Formula & Symmetry & System & Method & Bond length H-C (at the defect) [Å] \\
\hline
4H-SiC & P63mc & Ti on Si's site next to interstitial H, 4H polytype, charge +1, Cs symmetry & HSE06 at r2SCAN's lattice & 1.084 \\